Computed values

r2SCAN meta-GGA run on MnPt5As (P4/mmm) finished: cell volume per atom = 15.8 Å3/atom
HSE06+D3 run on YSbBr6 (P-31m, trigonal) finished: cell volume per atom = 33.8 Å3/atom
r2SCAN meta-GGA run on KLuInF7 (potassium lutetium indium fluoride) (Amm2, orthorhombic) finished: cell volume per atom = 15.5 Å3/atom
HSE06 hybrid DFT run on In2AlAsTe3 (Pm, monoclinic) finished: cell volume per atom = 32.6 Å3/atom
r2SCAN meta-GGA run on SrLuReH6 (strontium lutetium rhenium hydride) (F-43m, cubic) finished: cell volume per atom = 10.7 Å3/atom
r²SCAN+rVV10 run on CaMgAs2O7 (C2) finished: cell volume per atom = 12.7 Å3/atom
r2SCAN meta-GGA run on Zr6OsBi2 (I4/mmm) finished: cell volume per atom = 23.6 Å3/atom
HSE06 hybrid DFT run on BaPoO3 (Imma, orthorhombic) finished: cell volume per atom = 16.8 Å3/atom